Simulation summary

DFT (r2SCAN) gives an In atom (bonded to 5 O; 2.84 Å from the defect) at an O vacancy holding one H (charge +1; as H on metal; the missing O was bonded to 2 In, 1 Ga and 1 Zn; nearest metals Ga at 1.8 Å, Zn at 2.2 Å, In at 2.6 Å, In at 2.8 Å and Ga at 3.3 Å) in a-InGaZnO₄ (cooling rate 270 K/ps) (remark: such values missed their lab check, which had only other elements; a learned potential made the glass) a ¹¹⁵In quadrupolar coupling constant C_Q of -319 MHz and an asymmetry parameter of the nuclear quadrupole interaction of 0.68.
HSE06 on r²SCAN geometries predicts that an In atom (with a share of the trapped electrons; neighbours O at 2.12, 2.16, 2.18 and 2.57 Å; nearest metal Zn at 2.93 Å; 1.77 Å from the defect) at an O vacancy (charge 0; the missing O was bonded to 2 In and 2 Zn; nearest metals In at 1.8 Å, Zn at 2.0 Å, Zn at 2.1 Å, In at 2.4 Å and Zn at 3.2 Å) in amorphous indium gallium zinc oxide with an atomic ratio of In:Ga:Zn = 3:1:1 (remark: such values missed their lab check, which had only other elements; a learned potential made the glass) has a ¹¹⁵In quadrupolar coupling constant C_Q of 339 MHz and an asymmetry parameter of the nuclear quadrupole interaction of 0.15.
HSE06 on r²SCAN geometries gives an In atom (bonded to 5 O at 2.06 to 2.28 Å) in amorphous In-Ga oxide (In:Ga = 3:1) (defect-free, quenched sample 3) (remark: such values missed their lab check, which had only other elements; a learned potential made the glass) a ¹¹⁵In quadrupolar coupling constant C_Q of -246 MHz.
DFT (r2SCAN) gives an In atom (bonded to 6 O; 3.50 Å from the defect) at interstitial H (charge -1; as a hydroxyl; nearest metals Ga at 2.3 Å, Zn at 2.5 Å, Zn at 2.5 Å, Zn at 2.5 Å and Ga at 2.6 Å) in amorphous In-Ga-Zn oxide (In:Ga:Zn = 4:2:3) (remark: such values missed their lab check, which had only other elements; a learned potential made the glass; it may ionize in a larger cell; metals trap two of the electrons, and in HSE06 such forms are almost never as stable as charge +1) a ¹¹⁵In quadrupolar coupling constant C_Q of -220 MHz and an asymmetry parameter of the nuclear quadrupole interaction of 0.40.
LAK on r²SCAN geometries gives an In atom (bonded to 5 O; 2.73 Å from the defect) at interstitial H (charge -1; as a hydroxyl; nearest metals Ga at 2.4 Å, In at 2.6 Å, In at 2.7 Å, In at 2.8 Å and In at 3.2 Å) in amorphous In-Ga-Zn oxide (In:Ga:Zn = 4:1:1) (remark: such values missed their lab check, which had only other elements; a learned potential made the glass; metals trap two of the electrons, and in HSE06 such forms are almost never as stable as charge +1; includes a lasting rearrangement of the glass) a ¹¹⁵In quadrupolar coupling constant C_Q of 263 MHz.
DFT (r2SCAN) gives an In atom (bonded to 4 O; to 5 O without the defect; 2.61 Å from the defect) at interstitial H (charge +1; as a hydroxyl; nearest metals Zn at 2.5 Å, In at 2.5 Å, In at 2.6 Å, Ga at 2.7 Å and In at 3.1 Å) in amorphous indium gallium zinc oxide with an atomic ratio of In:Ga:Zn = 2:1:1 (remark: such values missed their lab check, which had only other elements; a learned potential made the glass) a ¹¹⁵In quadrupolar coupling constant C_Q of 232 MHz and an asymmetry parameter of the nuclear quadrupole interaction of 0.72.